With optB88-vdW//r2SCAN+rVV10, we obtain for the reaction Hf(NMe2)4 → HfC8H24N4(H)* (in which the surface's O-H bond parts, with what it took from the surface in brackets; Hf(NMe2)4 = tetrakis(dimethylamido)hafnium) at a full inhibitor layer of isopropanol (bound by iPrOH + OH* → C3H7O* + H2O; 5.0 per nm²) on amorphous HfO2 surface with an OH density of 6.7 nm⁻² (supercell area of 1.19 nm²) (remark: not checked against measurements; one patch of a glass that a learned potential made) a transition-state energy referenced to the reactants at infinite separation of 1.16 eV and an activation barrier from the adsorbed state of 2.16 eV.